Q: What does DFT-PBEsol give for In1 Pd2 Ta1 (P4/mmm, #123)?
A: The D(E) averaged from about 0.2 eV below to about 0.2 eV above EF is 0.651 states/eV per atom, the ⟨vF⟩ is 4.951 10⁵ m/s, the GH is 56.79 GPa, the aggregate Young's modulus Y (VRH) is 153.4 GPa, the elastic stiffness constant C11 is 229.6 GPa and the elastic stiffness constant C12 is 133.6 GPa.